Pd8SnP2 in C2/m, monoclinic by r2SCAN → elastic constant C46 -1.8 GPa
Zr4CN in Imma, orthorhombic by r2SCAN → elastic constant C44 98.0 GPa, elastic constant C55 102 GPa, elastic constant C66 21.2 GPa
NiCu3 in Pmmm, orthorhombic by r2SCAN → elastic constant C44 108 GPa, elastic constant C55 37.8 GPa, elastic constant C66 108 GPa
Mg2MnVO6 in P1, triclinic by r2SCAN+U → elastic constant C11 314 GPa, elastic constant C12 119 GPa, elastic constant C13 91.7 GPa, elastic constant C22 269 GPa, elastic constant C23 77.6 GPa, elastic constant C33 250 GPa
Ti7Zn3 in C2/m, monoclinic by r2SCAN → elastic constant C11 189 GPa, elastic constant C12 80.1 GPa, elastic constant C13 38.6 GPa, elastic constant C22 158 GPa, elastic constant C23 77.4 GPa, elastic constant C33 196 GPa
Cu2GaTeS2 in Cc by r2SCAN → elastic constant C46 -9.9 GPa
Y2Co2Zn in C2/c, monoclinic by r2SCAN → elastic constant C11 99.2 GPa, elastic constant C12 44.5 GPa, elastic constant C13 63.9 GPa, elastic constant C22 99.9 GPa, elastic constant C23 64.0 GPa, elastic constant C33 127 GPa
TlAlS2 in C2/c, monoclinic by r2SCAN+rVV10 → elastic constant C46 0.1 GPa
scheelite HoVO4 by r2SCAN → elastic constant C16 29.4 GPa
CuCoF6 in C2/m by r2SCAN+U+rVV10 → elastic constant C44 16.0 GPa, elastic constant C55 122 GPa, elastic constant C66 15.5 GPa, elastic constant C15 -49.9 GPa, elastic constant C25 7.1 GPa, elastic constant C35 -10.6 GPa
SrCa2Al4 in Immm, orthorhombic by r2SCAN → elastic constant C44 44.7 GPa, elastic constant C55 27.2 GPa, elastic constant C66 39.6 GPa
Sr2PdSn in Amm2, orthorhombic by r2SCAN → elastic constant C44 19.6 GPa, elastic constant C55 11.6 GPa, elastic constant C66 9.9 GPa
La13Zn2 in P-1 by r2SCAN → elastic constant C45 0.5 GPa, elastic constant C46 0.6 GPa, elastic constant C56 -0.1 GPa
RbVO2(SeO4)·3H2O in P21 by r2SCAN → elastic constant C44 12.8 GPa, elastic constant C55 16.1 GPa, elastic constant C66 15.7 GPa, elastic constant C15 -5.7 GPa, elastic constant C25 -2.1 GPa, elastic constant C35 3.6 GPa
GdNiAl2 in Cmcm by r2SCAN → elastic constant C11 175 GPa, elastic constant C12 69.9 GPa, elastic constant C13 77.3 GPa, elastic constant C22 112 GPa, elastic constant C23 53.7 GPa, elastic constant C33 163 GPa
Co6IrPt in P-6m2, hexagonal by r2SCAN → elastic constant C11 359 GPa, elastic constant C12 210 GPa, elastic constant C13 148 GPa, elastic constant C33 429 GPa, elastic constant C44 89.1 GPa
Gd2Ge2O7 in C2/m, monoclinic by r2SCAN → elastic constant C46 23.3 GPa
MgIr3 in Imm2 by r2SCAN → elastic constant C44 118 GPa, elastic constant C55 141 GPa, elastic constant C66 102 GPa
CaAuAl6 in P4/mmm, tetragonal by r2SCAN → elastic constant C11 144 GPa, elastic constant C12 28.2 GPa, elastic constant C13 60.5 GPa, elastic constant C33 139 GPa, elastic constant C44 55.7 GPa, elastic constant C66 34.6 GPa
VCoNiPt in Pmmm, orthorhombic by r2SCAN → elastic constant C11 308 GPa, elastic constant C12 166 GPa, elastic constant C13 144 GPa, elastic constant C22 311 GPa, elastic constant C23 142 GPa, elastic constant C33 345 GPa
PtS4F in P-1, triclinic by r2SCAN+rVV10 → elastic constant C45 0.3 GPa, elastic constant C46 0.7 GPa, elastic constant C56 0.0 GPa
MnNi3 in P63/mmc by r2SCAN → elastic constant C11 297 GPa, elastic constant C12 147 GPa, elastic constant C13 100 GPa, elastic constant C33 366 GPa, elastic constant C44 69.5 GPa
Sr4NF5 in Immm, orthorhombic by r2SCAN → elastic constant C44 17.3 GPa, elastic constant C55 33.9 GPa, elastic constant C66 37.4 GPa
Sr2Cu2Zn3 in C2/m by r2SCAN → elastic constant C44 43.8 GPa, elastic constant C55 21.7 GPa, elastic constant C66 18.1 GPa, elastic constant C15 -9.5 GPa, elastic constant C25 5.3 GPa, elastic constant C35 9.0 GPa
La2Ru2Al in C2/c, monoclinic by r2SCAN → elastic constant C44 32.8 GPa, elastic constant C55 35.4 GPa, elastic constant C66 31.3 GPa, elastic constant C15 -2.9 GPa, elastic constant C25 11.7 GPa, elastic constant C35 9.3 GPa
WPt4Cu3 in I4/mmm by r2SCAN → elastic constant C11 312 GPa, elastic constant C12 195 GPa, elastic constant C13 188 GPa, elastic constant C33 293 GPa, elastic constant C44 108 GPa, elastic constant C66 132 GPa
Sn5BiSb4 in I4/mmm, tetragonal by r2SCAN+rVV10 → elastic constant C11 97.3 GPa, elastic constant C12 59.5 GPa, elastic constant C13 19.0 GPa, elastic constant C33 145 GPa, elastic constant C44 18.8 GPa, elastic constant C66 60.4 GPa
Cs2MnFe(CN)6 in Fm-3m, cubic by r2SCAN → elastic constant C11 108 GPa, elastic constant C12 28.1 GPa, elastic constant C44 5.7 GPa
UP2O7 in P1, triclinic by r2SCAN+U → elastic constant C44 20.1 GPa, elastic constant C55 22.0 GPa, elastic constant C66 19.9 GPa, elastic constant C14 0.6 GPa, elastic constant C15 -1.7 GPa, elastic constant C16 2.0 GPa
Mn4SiO7 in P6_3, hexagonal by r2SCAN+U → elastic constant C11 183 GPa, elastic constant C12 91.8 GPa, elastic constant C13 85.2 GPa, elastic constant C33 295 GPa, elastic constant C44 52.8 GPa
Mg2Ge2As3P in C2, monoclinic by r2SCAN → elastic constant C44 37.7 GPa, elastic constant C55 26.1 GPa, elastic constant C66 42.4 GPa, elastic constant C15 -16.4 GPa, elastic constant C25 2.6 GPa, elastic constant C35 8.1 GPa
AgMn2InSe4 in I-42m, tetragonal by r2SCAN+rVV10 → elastic constant C11 65.3 GPa, elastic constant C12 49.1 GPa, elastic constant C13 48.8 GPa, elastic constant C33 63.2 GPa, elastic constant C44 18.0 GPa, elastic constant C66 19.0 GPa